Simulation summary

formula; space group; case; method; remark; result
a single Zr adatom on bare AlN(10-10); -; -; transition-state theory on r²SCAN+rVV10; "this method missed its lab check on barriers; assumes that the spin changes freely along the path"; "rate per path of hopping in the second easiest direction (25 °C) 1.6e-34 s⁻¹; rate per path of hopping in the second easiest direction (100 °C) 4.5e-25 s⁻¹; rate per path of hopping in the second easiest direction (250 °C) 2.7e-14 s⁻¹; rate per path of hopping in the second easiest direction (400 °C) 2.5e-08 s⁻¹"
Ar at the Σ13 symmetric tilt grain boundary of bcc Mo with boundary plane (431) and tilt axis [-111]; -; solute coverage of one atom per 1.01 nm²; RPBE; the same calculation in r2SCAN missed its lab check; segregation energy from a substitutional site in bulk Mo (negative if bound) (most stable site) -1.69 eV
wurtzite gallium(III) nitride; P6₃mc; O–Li defect pair (O(N)–Li(Ga)), charge +1, spin 1, about C1 symmetry, nucleus: Ga with 4 N at 1.93 to 1.95 Å, 1.95 Å from the atom with the most spin, the 2nd highest in isotropic coupling's size of 3 such; HSE06 hybrid DFT; the isotropic part lacks core polarization; "isotropic ⁶⁹Ga hyperfine coupling a -51.3 MHz; axial ⁶⁹Ga hyperfine coupling b (A∥ = a + 2b) 0.78 MHz"
NbSi2; P6222; Re migration by the vacancy mechanism, on Nb's site, paired with a vacancy of Nb, rich limits set by the pure elements or spontaneous vacancies, ignoring other compounds; r2SCAN meta-GGA; "this method missed its lab check; diffusion in real samples may be far faster"; "activation energy of diffusion with equilibrium vacancies (Nb-rich) 8.92 eV; activation energy of diffusion with equilibrium vacancies (Si-rich) 7.32 eV"
4H-SiC(0001), with one H on each top Si atom; -; recoil ejection of SiH from the surface, kick 25° from the outward normal at a random open azimuth to the group SiH as a whole, which has 3 Si-C bonds to the surface and whose Si lies 1.49 Å below the highest atom, 0.98 nm² cell at 0 K, one trajectory after a recoil of 14.91 eV; r²SCAN molecular dynamics; -; "greatest force pulling the SiH back 7.40 eV/Å; rise of the SiH at the greatest force 0.950 Å; angle of its flight from the normal (as the SiH comes clear) 56 degrees; kinetic energy of its lateral motion (as the SiH comes clear) 1.85 eV; kinetic energy of its rotation and vibration (as the SiH comes clear) 0.01 eV; kinetic energy of the slab (as the SiH comes clear) 1.18 eV"
beta-Ga2O3; C2/m; Zr on Ga's site next to interstitial O, in its lowest form at each charge; DD-r²SCAN; not checked against measurements; "relaxation volume (charge -1, Fermi level at the valence band top) 18.7 Å³; relaxation volume (charge -1, Fermi level at the conduction band bottom) 11.5 Å³; slope of the formation energy with tensile biaxial strain in the (001) plane (charge -1, Fermi level at the valence band top) -340 meV/%; slope of the formation energy with tensile strain under uniaxial stress along [100] (charge -1, Fermi level at the valence band top) -61 meV/%"
1.56 at.% Mn-substituted Si (Fd-3m, impurity density 7.7×10²⁰ cm⁻³); -; periodic array of neutral dopants, at the undoped r2SCAN lattice, a competing form, site symmetry -43m; r2SCAN meta-GGA; not checked against measurements; "energy relative to the preferred form with site symmetry -43m 1.25 eV; mean nearest-neighbor distance of Mn 2.290 Å; displacement of Mn from the lattice site 0.00 Å"
zincblende cadmium(II) telluride; F-43m; Br incorporated on the Te sublattice (Br(Te)), optimal growth conditions for doping, Br at -1.57 eV and Te at -1.03 eV on a chemical-potential scale where the pure elements are 0; r²SCAN+rVV10 with HSE06 band edges + a hydrogenic model with r²SCAN's band mass; not checked against measurements; formation energy with Fermi level at valence band top (charge 0) 1.00 eV